Simulation summary

A surface O atom (bonded to 3 La, and to Al of the adsorbate; 0.3 Å below the adsorbate-free surface's top heavy atom) beside the adsorbed product of the step O-H* + AlMe3 → O-AlMe2* + CH4 on hydroxylated (0001) surface of hexagonal La2O3 with 10.0 OH groups per nm² (coverage 0.83 per nm²) was studied in r2SCAN on r2SCAN+rVV10 geometries (remark: one of several forms of this termination; the surface is metastable, as it has a lower form; the product may have lower forms), where its Bader charge on O in the ground state equals -1.51 e.

A gain peak (mostly the symmetric Ge-H stretch of GeH3 bonded to Ge) in the infrared difference spectrum (after less before, reacting groups only, field normal to the surface, 20 cm-1 line width) of the step GeH4(g) → GeH3* + H* (at two bonded surface atoms (bare Ge and bare Ge)) on (110)-oriented silicon with hydrogen surface termination outside the reaction site (1.3 nm² cell) was studied in r2SCAN+rVV10 (remark: the product may have lower forms), where its ν̃_harm equals 2113 cm^-1.